r2SCAN+U run on columbite-type manganese(II) tantalate finished: energy above hull = 8 meV/atom, density = 8.11 g/cm³, formation energy with spin-orbit coupling = -2.990 eV/atom; vs observed: density = 8.003 g/cm³ (manganotantalite, given as specific gravity)
r2SCAN+U+rVV10 run on F19O5V6 (Cm) finished: elastic constant (C44) = 28.5 GPa, elastic constant (C55) = 33.1 GPa, elastic constant (C66) = 27.4 GPa, elastic constant (C15) = 14.2 GPa, elastic constant (C25) = -0.1 GPa, elastic constant (C35) = 16.3 GPa
r2SCAN+rVV10 run on CuPtCl6 (C2/m) finished: nearest neighbours (Cu–Cl) = 2.29 Å, nearest neighbours (Pt–Cl) = 2.33 Å
DFT-r2SCAN run on YRuAsO (P4/nmm) finished: mean interband ε2 from 800 to 2500 nm = 4.6